DFT results

Task: estimate the optB88-vdW//rev-vdW-DF2 result for MoO2Br2 adsorbed on Mo(110) precovered with 3.6 Br per nm² (1.12 nm² cell) (remark: the same calculation in rev-vdW-DF2 missed its lab check on clean surfaces; the layer rearranges into a higher form than its reference, and a lower one may exist; it may split as it lands).
Answer: ΔE<sub>ads</sub> (negative for stable adsorption) -4.77 eV and adsorption energy difference from the bare surface (positive if weaker) 0.60 eV

Task: estimate the RPA@PBEsol//r2SCAN+rVV10 result for NH3 adsorbed on hydroxylated monoclinic HfO2(-111), with 2.3 terminal OH and 2.3 bridging OH per nm² (coverage 0.76 per nm², intact) (remark: not checked against measurements).
Answer: binding energy to the surface (negative if bound) -1.37 eV

Q: What does rev-vdW-DF2//r2SCAN+rVV10 give for hydroxylated α-Al2O3(0001) (15.3 bridging OH per nm²) with adsorbed TiI4 (coverage 0.73 per nm², intact) (remark: not checked against measurements)?
A: The binding energy to the surface (negative if bound) is -1.43 eV.

Task: estimate the rev-vdW-DF2 result for H<sub>2</sub>O/O-terminated TiN(111), O filling the next N layer, one in three O bearing H (non-dissociative adsorption, θ = 1.08 nm⁻²) (remark: not checked against measurements; an idealized termination).
Answer: binding energy to the surface (negative if bound) -0.60 eV